Calculated properties

[r²SCAN] tetragonal MgZr2Au2 (space group P4/mbm), Mössbauer signal from 197Au nuclei: quadrupole splitting (QS) at the Au site = 1.95 mm/s, main component Vzz of the EFG tensor at Au = 17.6 ×10²¹ V/m², EFG asymmetry (Au) = 0.51
[r²SCAN] tetragonal TiPd2 (space group I4/mmm), neutral V_Ti, μ_Ti at the Ti-rich limit (remark: ends as Pd on Ti's site beside a vacancy of Pd): ΔM_tot = 0.0 Bohr magnetons
[GW (G0W0 from r2SCAN)] Ti2NiRuSb2 (space group I-42d): calculated minimum vertical gap between the valence and conduction bands = 0.83 eV, calculated energy gap including spin-orbit interaction = 0.60 eV, calculated direct gap Eg,dir with spin-orbit coupling included = 0.82 eV
[r²SCAN] orthorhombic Ca2IrPtGe4 (space group Amm2), Mössbauer signal from 193Ir nuclei: quadrupole splitting (QS) at the Ir site = -1.66 mm/s, main component Vzz of the EFG tensor at Ir = -10.4 ×10²¹ V/m², EFG asymmetry (Ir) = 0.47
[r2SCAN+U+rVV10] orthorhombic MnMoTeO6 (space group P21212), absolute temperature 300 K: frequency below which phonons contribute 50% of κL in 100 nm grains = 59 cm^-1, frequency below which phonons contribute 90% of κL in 100 nm grains = 257 cm^-1
[r2SCAN+rVV10] monoclinic HgCd2Te3 (space group Cc): one-dimensional rms displacement of Hg atoms at 0 K = 0.049 Å, one-dimensional rms displacement of Cd atoms at 0 K = 0.050 Å, one-dimensional rms displacement of Te atoms at 0 K = 0.043 Å
[r2SCAN + spin-orbit coupling] Rb2NaMoCl6 (space group Fm-3m): magnetic anisotropy energy density = 0.0024 MJ/m³, magnetocrystalline anisotropy energy = 0.0040 meV per magnetic atom
[r²SCAN] FeCo2Pt6 (space group Fmmm): main component Vzz of the EFG tensor at Fe = -1.00 ×10²¹ V/m²
[r2SCAN+rVV10] MoS2 monolayer in contact with Pd(110): change in E_vac after adding the 2D layer = 0.222 eV
[HSE] Rb3AgCu2Br8 (space group P-3m1): maximum absolute local magnetic moment on Cu (atomic-sphere integration) = 0.56 Bohr magnetons
[HSE06 + spin-orbit coupling] hexagonal Ga4Se3S (space group P63mc), free holes: Seebeck coefficient S at T = 300 K and doping concentration 1e+19 cm⁻³ = 258 uV/K, Seebeck coefficient S at T = 300 K and doping concentration 1e+21 cm⁻³ = 19 uV/K
[HSE06 + spin-orbit coupling] triclinic arsenic triselenide (space group P-1), free carriers (electrons): max. power factor/τ (T = 900 K) = 25 ×10¹⁰ W/(m K² s)
[r2SCAN + spin-orbit coupling] orthorhombic Ba3HfF10 (space group Cmcm), free holes (remark: The holes are so heavy that they may hop rather than move in bands, which the calculation assumes): max. power factor/τ (T = 300 K) = 4.9 ×10¹⁰ W/(m K² s), max. power factor/τ (T = 600 K) = 4.9 ×10¹⁰ W/(m K² s), max. power factor/τ (T = 900 K) = 4.6 ×10¹⁰ W/(m K² s)
[r2SCAN+rVV10] film of rhombohedral LaAlO3(01-12) on SrCO3(101): interface separation energy = 1.07 J/m², interface dipole Δ = -0.67 eV
[r2SCAN with HSE06 band edges] monoclinic Ca2Zr3O8 (space group C2/m), Nb_Zr, Wyckoff site 4h, x = 0, y = 0.26, z = 0.5, growth conditions giving the lowest defect formation energy: energy of formation for net charge +1 with the electron chemical potential at the VBM = -3.88 eV, energy of formation for net charge 0 with the electron chemical potential at the VBM = 0.51 eV, energy of formation for net charge -1 with the electron chemical potential at the VBM = 5.35 eV, energy of formation for net charge -2 with the electron chemical potential at the VBM = 10.69 eV, energy of formation for net charge -3 with the electron chemical potential at the VBM = 16.71 eV
[r²SCAN] Ti2Pd3Au3 (space group R32): main component Vzz of the EFG tensor at Au = -20.3 ×10²¹ V/m², EFG asymmetry (Au) = 0.00, Au quadrupolar coupling constant CQ (absolute value) = 268 MHz, highest Au NQR frequency = 134 MHz